DFT results

Task: estimate the mTASK result for the CsInBr2 (001) surface (space group C2/c, #15) (16.7 Å film).
Answer: electron affinity χ 0.33 eV

Q: What does TM give for the point defect Ir_Ti in 1T-titanium diselenide (1 in 9) (remark: doubtful: the average over energy may be far from the value at the Fermi level itself, and can even change the other way)?
A: The D(E) averaged from about 0.4 eV below to about 0.4 eV above EF is 0.257 states/eV per atom.

Task: estimate the MACE-MPA-0 (machine-learned potential) result for Mn2CoNi12 (space group C2/m, #12).
Answer: Voigt–Reuss–Hill shear modulus 86.66 GPa, Young's modulus (Voigt–Reuss–Hill average) 223.3 GPa, highest phonon frequency at q = 0 for the cell used in the calculation 265.8 1/cm, mixing energy relative to CoNi4 and MnNi4 in the R-3m structure -11.72 meV per atom, VRH Poisson's ratio 0.288 and longitudinal wave speed cL in a polycrystal 5.785 km/s

Q: What does DFT-HSE06 give for the point defect V_Zn[0] in La13Zn2 (space group P-1, #2) (30-atom cell)?
A: The D(E) averaged from about 0.4 eV below to about 0.4 eV above EF is 1.130 states/eV per atom.

Task: estimate the DFT-HSE06 result for CoPtNi4 (space group Cmmm, #65) (remark: doubtful: the cell isn't fully relaxed).
Answer: D(E) averaged from about 0.4 eV below to about 0.4 eV above EF 0.311 states/eV per atom, spin polarisation near the Fermi level -33.60 % and largest local spin magnetic moment μ_spin 2.319 μB

Q: What does rVV10 give for a 2D slab of Hf2TiSe6 (space group P-31m, #162) (2 layers) (remark: doubtful: the gap is so narrow that the bands may be crossed or inverted)?
A: The calculated direct band gap is 0.586 eV.

Q: What does DFT-r2SCAN give for a neutral Ge vacancy (site 2 of 7) in SnGe13 (space group Imm2) (28-atom cell)?
A: The D(E) averaged from about 0.4 eV below to about 0.4 eV above EF is 0.146 states/eV per atom.

Task: estimate the DFT-r2SCAN result for a (110) slab of zircon-type gadolinium chromate(V) (7.6 Å film).
Answer: workfunction 5.06 eV

Task: estimate the HSE06+D3 result for InSbSe (space group Pm).
Answer: cell length a 6.846 Å, unit-cell edge length b 4.067 Å, lattice parameter c 7.692 Å, D_calc 5.136 g/cm3, mean NN distance 2.697 Å and angle between the a and c axes of the conventional cell 107.7 degrees

Task: estimate the DFT-r2SCAN result for PbFe2HfO6 (space group Pmn21, #31) (remark: not the ground state).
Answer: largest local spin magnetic moment μ_spin 4.046 μB

Task: estimate the AM05 result for Cu2ZnGeTeSe3 (space group Cm, #8) (remark: doubtful: it includes the strain energy of another functional's geometry).
Answer: mixing energy relative to Cu2ZnGeTe4 and Cu2ZnGeSe4 in the I-42m structure 9.118 meV per atom

Task: estimate the DFT-PBEsol result for the point defect Cr_Al (4-fold site) in rhombohedral aluminum carbide (space group R-3m, #166) (1 in 36).
Answer: substitution energy E_sub 2.25 eV